DFT results

RPBE gives Cl diffusion along the Σ13 (510)[001] symmetric tilt grain boundary in bcc Mo (remark: the same calculation in r2SCAN missed its lab check) an Em^[001] (Cl interstitial/interstitialcy) of 1.00 eV.